Simulation summary

When a 2D sheet of C (uniaxial strain of +2% in the sheet plane, transverse to the shortest primitive vector) is calculated with AIREBO (force field) (remark: without LO-TO splitting), the ω_max(Γ) is 1796 cm^-1.